First-principles data

1. cluster of 5 Rh atoms on Ag(111), adsorption only, no surface reaction: DFT-PBEsol (remark: the same calculation in r2SCAN+rVV10 missed its lab check) energy of the heaped or upright form less the flat-lying form 0.28 eV
2. In cluster of 3 atoms on the hydroxylated α-Al2O3(0001) surface, with 15.3 bridging OH per nm², adsorption only, no surface reaction: r2SCAN+rVV10 (remark: this method missed its lab check) energy of the heaped or upright form less the flat-lying form 0.07 eV
3. Pt_5/TiN(111)-Ti (clean surface, Ti-terminated), adsorption only, no surface reaction: DFT-PBEsol (remark: the same calculation in r2SCAN+rVV10 missed its lab check; includes a change of the slab's own moment; a larger cell may hold a lower, longer shape; the slab's magnetism may be an artefact) energy of the heaped or upright form less the flat-lying form 2.89 eV
4. Al_5 cluster adsorbed on bare tetragonal W2N(001) adopting the β-Mo2N structure, adsorption only, no surface reaction: DFT-PBEsol (remark: the same calculation in r2SCAN+rVV10 missed its lab check; the surface is metastable, as it has a lower form) energy of the heaped or upright form less the flat-lying form 1.34 eV
5. cluster of 4 W atoms on Rh(111), adsorption only, no surface reaction: RPBE (remark: the same calculation in r2SCAN+rVV10 missed its lab check) energy of the heaped or upright form less the flat-lying form 0.65 eV
6. W3 adsorbed on single-layer 1T-HfS2, adsorption only, no surface reaction: r2SCAN+rVV10 (remark: this method missed its lab check; rests on an intact structure that is metastable against reacting with the surface) energy of the heaped or upright form less the flat-lying form -0.39 eV
7. cluster of 5 Pt atoms on Mo(110), adsorption only, no surface reaction: r2SCAN+rVV10 (remark: this method missed its lab check) energy of the heaped or upright form less the flat-lying form 2.36 eV
8. cluster of 6 Mg atoms on W(110), adsorption only, no surface reaction: RPBE (remark: the same calculation in r2SCAN+rVV10 missed its lab check; a larger cell may hold a lower, longer shape) energy of the heaped or upright form less the flat-lying form 1.25 eV
9. Al_6 on clean Si(100)-p(2×2) with buckled dimers, adsorption only, no surface reaction: r2SCAN+rVV10 (remark: this method missed its lab check; the flat form isn't level) energy of the heaped or upright form less the flat-lying form 1.31 eV
10. adsorbed silver cluster of 5 atoms on clean TiC(100), adsorption only, no surface reaction: RPBE (remark: the same calculation in r2SCAN+rVV10 missed its lab check) energy of the heaped or upright form less the flat-lying form -0.17 eV
11. adsorbed nickel cluster of 6 atoms on clean AlN(10-10), adsorption only, no surface reaction: rev-vdW-DF2 (remark: the same calculation in r2SCAN+rVV10 missed its lab check) energy of the heaped or upright form less the flat-lying form 0.06 eV
12. cluster of 3 Nb atoms on a MoS2 monolayer, adsorption only, no surface reaction: rev-vdW-DF2 (remark: the same calculation in r2SCAN+rVV10 missed its lab check; rests on an intact structure that is metastable against reacting with the surface) energy of the heaped or upright form less the flat-lying form 1.67 eV